We ran DFT-HSE06 on AgCu2 (Cmcm) and found that its computed band gap is 0.00 eV.
We ran DFT-HSE06 on IrLaPb2 (Cmcm) and found that its computed band gap is 0.00 eV.